Task: estimate the r2SCAN result for Cs1 F5 Tc1 in Pmc21.
Answer: electron m* (∥ a) 27 m_0

Task: estimate the r²SCAN shifted to the HSE06 gap result for Cs3 F3 H12 N4 in I-43d.
Answer: direct-transition absorption onset at α = 10 × 10⁴ cm⁻¹ 8.15 eV, direct absorption coefficient at 589 nm 0.00 per μm and photovoltaic efficiency limit of a 0.5 μm film from direct optical transitions 0.0 %

Task: estimate the r²SCAN+rVV10 result for Ge1 Pb4 S4 Te1 in R3m.
Answer: minimum germanium–sulfur bond distance d_min 2.88 Å, minimum lead–sulfur bond distance d_min 2.88 Å and minimum germanium–tellurium bond distance d_min 2.90 Å

Task: estimate the r2SCAN result for Al4 Ce1 Rh1 Si2 in P4/mmm.
Answer: N(E_F) 0.36 per eV per atom

Q: What does r²SCAN+U give for La1 Np2 O6 in P-1?
A: The net magnetic moment μ is 0.56 μ_B/atom.

Task: estimate the HSE06 result for Na3Th2PaTe6 in C2/m.
Answer: theoretical band gap 0.00 eV

Q: What does r2SCAN give for Al1 Ba4 O8 Sb1 in Cmmm?
A: The magnitude of the Sb quadrupole coupling constant is 76.5 MHz and the highest NQR transition frequency for Sb is 22.9 MHz.

Task: estimate the r²SCAN+U+rVV10 result for MnTiF6·6H2O in R-3.
Answer: ratio of bulk to shear moduli (K/G) 1.03, compressional wave velocity 2.93 km s⁻¹, transverse speed of sound 1.90 km s⁻¹, mean sound velocity v_m 2.09 km s⁻¹, θ_D 289 K and minimum lattice contribution to the thermal conductivity 0.81 W/mK

Task: estimate the r2SCAN result for Ca1 Cu4 Mg2 in I4/mmm.
Answer: volume 16.8 Å3/atom

Task: estimate the r2SCAN result for NbWMoCr in F-43m.
Answer: electron occupation of the 4d subshell per niobium atom 4.2, mean energy of the filled niobium 4d states measured from the Fermi level -2.45 eV, electron occupation of the 5d subshell per tungsten atom 4.8, mean energy of the filled tungsten 5d states measured from the Fermi level -2.60 eV, electron occupation of the 4d subshell per molybdenum atom 5.3 and mean energy of the filled molybdenum 4d states measured from the Fermi level -2.57 eV

Q: What does r2SCAN give for Ga2 Pt3 Rh1 in Pmc21?
A: The ε′(633 nm) is -4.8 and the imaginary permittivity ε″ at 633 nm is 26.

Task: estimate the r²SCAN+rVV10 result for C13H17NO4S in P21.
Answer: magnitude of the S quadrupole coupling constant 10.5 MHz and highest NQR transition frequency for S 5.63 MHz